One CO2 molecule in vitreous GeSe2 (most favorable site in one cell, center to nearest glass atom 2.96 Å before insertion, shortest contact after insertion 3.05 Å for O–Se) was studied in r²SCAN+rVV10 (remark: not checked against measurements; a learned potential made the glass), where its solution energy (relative to the free gas, negative if bound) equals -0.27 eV and its zero-point energy correction to the solution energy equals 0.02 eV.

Within r2SCAN, B trapped at a vacancy of C in V2AlC (P63/mmc) (B next to 6 V, including the vacancy's formation, B taken from α-rhombohedral B, removed C referred to the pure element) (remark: not checked against measurements) is found to have a solution energy without ZPE correction of 0.78 eV.

Ni on Pt's site in PtAl2 (Fm-3m) was studied in r2SCAN (remark: not checked against measurements), where its dissolution energy of Ni with elemental bulk Ni and Pt as reference states equals 1.64 eV.

Interstitial Fe in TiAlN2 (I41/amd) (an ordered alloy) was studied in RPBE on r²SCAN geometries (remark: not checked against measurements), where its dissolution energy of Fe, referenced to bulk Fe equals 6.43 eV.

One Ne atom in vitreous LaAlO3 (most favorable site in one cell, center to nearest glass atom 2.4 Å before insertion, shortest contact after insertion 2.60 Å for Ne–O) was studied in PBE0-D3(BJ) on r²SCAN+rVV10 geometries (remark: not checked against measurements; a learned potential made the glass), where its solution energy (relative to the free gas, negative if bound) equals 0.32 eV.

Within optB86b-vdW on r²SCAN geometries, Cd(i) in NiSi2 (Fm-3m, No. 225) (remark: not checked against measurements; it pushes an atom of Si off its site) is found to have a dissolution energy of Cd, referenced to bulk Cd of 4.41 eV.

rhodium interstitial in amorphous Ge2As3Se5 (in charge state -1, EF = (E_VBM + E_CBM)/2, averaged over the most favourable site per cell) was studied in PBEsol on r²SCAN geometries (remark: not checked against measurements; a learned potential made the glass; the guest binds to a flaw of the glass in some cells; the glass settled further in some cells), where its dissolution energy relative to bulk Rh equals -0.39 eV and its dissolution energy with respect to a free Rh atom equals -7.07 eV.

Fe(i) in AlTi2N (P63/mmc, No. 194) was studied in r2SCAN (remark: not checked against measurements), where its dissolution energy of Fe, referenced to bulk Fe equals 2.18 eV.

Within DD-PBE0 on r²SCAN geometries, an extra Pt atom in organosilicate glass (SiCOH) with CH2 as a quarter of its bridges (charge 0, mean over cells' lowest sites) (remark: not checked against measurements; the glass is a bond-switching model) is found to have a dissolution energy with respect to a free Pt atom of -2.34 eV.

Within rev-vdW-DF2 on r²SCAN+rVV10 geometries, one Ar atom in vitreous WO3 (most favorable site in one cell, center to nearest glass atom 3.15 Å before insertion, shortest contact after insertion 3.19 Å for Ar–O) (remark: not checked against measurements; a learned potential made the glass; its cells are open ones, with large voids) is found to have a solution energy (relative to the free gas, negative if bound) of -0.22 eV.

Be on Zr's site in ZrN (Fm-3m) (rich limits set by the pure elements or spontaneous vacancies, ignoring other compounds) was studied in RPBE on r²SCAN geometries (remark: not checked against measurements), where its Be impurity formation energy in the Zr-rich limit, referenced to bulk Be equals 2.29 eV and its Be impurity formation energy in the N-rich limit, referenced to bulk Be equals 0.32 eV.

Within optB86b-vdW on r²SCAN geometries, Zn(Ti) in TiSi2 (Cmcm, No. 63) (chemical potentials bounded by the elemental phases or spontaneous vacancy formation, competing compounds not considered) (remark: not checked against measurements) is found to have a Zn impurity formation energy in the Ti-rich limit, referenced to bulk Zn of 4.08 eV and a Zn impurity formation energy in the Si-rich limit, referenced to bulk Zn of 2.38 eV.

S at a vacancy trap on the Si sublattice of Mo3Si (Pm-3n, No. 223) (S coordinated by 12 Mo, vacancy formation energy included, S referenced to S2 gas and removed Si to elemental Si) was studied in r2SCAN (remark: not checked against measurements), where its solution energy without ZPE correction equals 1.92 eV and its ZPE-corrected solution energy equals 1.93 eV.

Si(B) in NbB2 (P6/mmm, No. 191) was studied in r2SCAN (remark: not checked against measurements; the ideal crystal is unstable in this method), where its dissolution energy of Si with elemental bulk Si and B as reference states equals 3.16 eV.

Within PBEsol on r²SCAN geometries, Mg(Ti) in TiSi (Pnma, No. 62) (chemical potentials bounded by the elemental phases or spontaneous vacancy formation, competing compounds not considered) (remark: not checked against measurements) is found to have a Mg impurity formation energy in the Ti-rich limit, referenced to bulk Mg of 2.44 eV and a Mg impurity formation energy in the Si-rich limit, referenced to bulk Mg of 0.73 eV.

F(i) in VSi2 (P6222, No. 180) (most favorable position, F surrounded by 1 Si and 2 V atoms, with respect to F in gaseous F2) was studied in r2SCAN (remark: not checked against measurements), where its solution energy without ZPE correction equals 1.39 eV and its ZPE-corrected solution energy equals 1.44 eV.